DFT results

Calculations on a P substitutional on C (PC) in KCN<sub>6</sub>O<sub>2</sub> (P-1, triclinic) (1 in 4) with hybrid DFT (HSE06) yield a lattice constant a of 5.275 Å, a lattice constant b of 7.155 Å, a lattice constant c of 8.619 Å, a mean distance from the doped site to its 3 nearest neighbours of 1.759 Å and a change in volume per atom of 3.568 %. Calculations on Y3PtPd2Sn3 (P-62m) with PET-MAD-S 1.6 (machine-learned potential) yield a bulk modulus of 92 GPa. Calculations on VCr<sub>5</sub>(010) surface (Cmmm, orthorhombic) (6.0 Å film) with rev-vdW-DF2 yield a work function of 5.08 eV. Calculations on a neutral Sc-on-Pt antisite in CaScPt2Ga2 (P-3m1) (36-atom cell) with DFT (r2SCAN) yield a mean outward shift of the defect site's first shell of neighbours of 0.118 Å and a largest shift of a host atom of 0.451 Å. Calculations on Ag<sub>5</sub>Ga<sub>4</sub>(110) surface (I4/mmm, tetragonal) (14.0 Å film) with AM05 (remark: doubtful: it includes the strain energy of another functional's geometry) yield a surface energy of 0.64 J/m2. Calculations on FeCo<sub>4</sub> (I4/m, tetragonal) with BEEF-vdW (remark: doubtful: it includes the strain energy of another functional's geometry) yield a formation energy of 0.04 eV/atom. Calculations on Nb substituting for V in TiVMo6 (P4/mmm) (1 in 4) with r2SCAN+SOC yield a density of states within about 0.4 eV of the Fermi level of 0.623 states/eV per atom. Calculations on ScAuCuGa(110) surface (F-43m, cubic) (6.7 Å film) with hybrid DFT (HSE06) (remark: doubtful: it includes the strain energy of another functional's geometry) yield a surface energy of 1.24 J/m2. Calculations on BaYAg<sub>2</sub>(110) surface (P4/mmm, tetragonal) (8.0 Å film) with MS-PBEl (remark: doubtful: it includes the strain energy of another functional's geometry) yield a surface energy of 0.61 J/m2. With rev-vdW-DF2, we obtain for Na<sub>2</sub>PtI<sub>6</sub> (R-3, rhombohedral) (remark: without LO-TO splitting) a highest zone-center phonon frequency of 173 cm-1. With r2SCAN+D3(BJ)-ATM, we obtain for a neutral B interstitial (B<sub>i</sub>) in YSc<sub>2</sub>GaN (P4/mmm, tetragonal) (30-atom cell, from the pure elements) a formation energy of 0.13 eV. With DFT (r2SCAN), we obtain for a sheet of VPt4S3Se7 (Cm) (2 layers) (remark: doubtful) an electron affinity of 5.22 eV. With PET-MAD-S 1.6 (machine-learned potential), we obtain for CsHO (Cmc2<sub>1</sub>, orthorhombic) a shear modulus (Hill average) of 12.30 GPa, a Young's modulus (Hill average) of 30.96 GPa, a Poisson's ratio (Hill average) of 0.258, a longitudinal speed of sound in a polycrystal of 2.888 km/s, a transverse speed of sound in a polycrystal of 1.649 km/s and an elastic Debye temperature of 206.8 K. Calculations on Ti<sub>4</sub>AlSiC<sub>2</sub>(11-20) surface (P-6m2, hexagonal) (6.1 Å film) with hybrid DFT (HSE06) yield a density of states within about 0.2 eV of the Fermi level of 0.427 states/eV per atom. Calculations on Zr<sub>2</sub>Nb(100) surface (P4/nmm, tetragonal) (8.3 Å film) with PET-OMat-S (machine-learned potential) yield a surface energy of 1.65 J/m2. With SevenNet-l3i5 (machine-learned potential), we obtain for MgHgZn<sub>6</sub>S<sub>4</sub>Te<sub>4</sub> (Pm, monoclinic) a formation energy of -0.55 eV/atom.